Calculated properties

- WPd5Cu4 (space group P4/mmm): r2SCAN theoretical band gap 0.00 eV
- TaMoNiAl (space group F-43m), (110) surface, 4.3 Å film: LDA theoretical band gap 0.00 eV
- MnFe2PdCo2 (space group P2/m): PBEsol+DMFT theoretical band gap 0.00 eV
- orthorhombic Nb2MgS4 (100) surface (space group Pnnm), t_film = 14.3 Å: PBEsol theoretical band gap 0.00 eV